{"formula": "(010) NaO2Br surface", "sg": "No. 14", "case": "17.0 Å film", "xc": "r2SCAN", "electron affinity [eV]": 2.5}
{"formula": "(010) ordered Mg1.5Zn4.5Al surface", "sg": "No. 71", "case": "9.5 Å film", "xc": "MACE-MPA-0 (machine-learned potential)", "surface energy [J/m²]": 0.8}